crystal; space group; method; compression modulus [GPa]
Pd7Sb; Fm-3m; MACE-MPA-0 (machine-learned potential); 151
tetragonal Cs1 H2 I4 K1; I422; DFT (PBEsol); 10
monoclinic Al2 Li2 Se3 Te1; C2; DFT (PBEsol); 36
rhombohedral Al1 P1 S1 Zn1; R3m; PET-OMAD-S (machine-learned potential); 78
orthorhombic Ge3 Mg1 Zn2; Cmmm; DFT (PBEsol); 69
monoclinic Cr2 N3 V4; C2; PET-OMat-S (machine-learned potential); 266
Nb2Mo5W; I4/mmm; DFT (PBEsol); 261
VMo2N3; R32; DFT (PBEsol); 375
orthorhombic Au1 La1 O1 S1; Cmme; MACE-MPA-0 (machine-learned potential); 75
monoclinic Bi2 F8 Hg1; C2/m; DFT (PBEsol); 36
WPt; Pmma; DFT (PBEsol); 328
tetragonal Ag1 Cu2 Ir1; P4/mmm; hybrid DFT (HSE06); 154
tetragonal Ag1 In2 Li1 S4; I-4; PET-MAD-S 1.6 (machine-learned potential); 46
CsInF2Cl2; P4/mmm; DFT (PBEsol); 39
orthorhombic Al3 Cu1 Sm6 Zn2; Cmmm; PET-OMat-S (machine-learned potential); 56
MgGeN2; R-3m; PBEsol+D3; 191